compound & space group & system & method & result \\
\hline
BiAl2S4 & P4/nnc & - & HSE06 with spin-orbit coupling where it matters, at 300 K & m*_DOS,h (HSE06) 2.43 m_0 \\
K2MoO4 & C2/m & - & r²SCAN's bands fitted to HSE06's (with spin-orbit coupling) & SOC-included HSE06 gap of the input bands 5.87 eV \\
TlCaZrF7 & Cmcm & - & r²SCAN with the gap of HSE06, with independent particles & k (film, λ = 365 nm) 0.00; film RI at 365 nm 1.64 \\
KGdCuO3 & C2/m & - & r²SCAN+U, with HSE06's ε∞ & static dielectric constant κ 11 \\
BiIrO4 & C2/c & (11-1) surface & r²SCAN & work function Φ 4.9 eV \\
Y4N3 & R-3m & - & r²SCAN & crystal density 5.42 g/cm^3; DOS at the Fermi level 0.40 per eV per atom \\
Ni2ZnSi2(11-20) slab & P-3m1 & no spin & r²SCAN & work function Φ 4.9 eV \\
Sr2Ti3O8 & Cmm2 & - & HSE06 & atomic volume 12 Å³ per atom \\
Nb2OsH2 & I4/mmm & - & r²SCAN & magnetization M 0.0 Bohr magnetons per atom \\
ZnTi2VN2 & P63/mmc & - & PBEsol & intrinsic resistivity at 300 K 80 μΩ cm \\
PbPdBr6(1 0 -1) slab & C2/c & - & r²SCAN & surface energy 0.2 J m-2 \\
V3O2Te4 & C2/m & - & r²SCAN & heat of formation -1.1 eV atom⁻¹ \\